CaTiB$_4$ in P6/mmm
functional: PBEsol
volume: 10 Å³/atom

K$_2$CdBr$_2$Cl$_2$ in C2/m
functional: HSE06
volume: 31 Å³/atom

Ge$_4$Si in R3m
functional: MACE-MPA-0 (machine-learned potential)
volume: 23 Å³/atom

BaCaSbF in P4/nmm
functional: r2SCAN
volume: 30 Å³/atom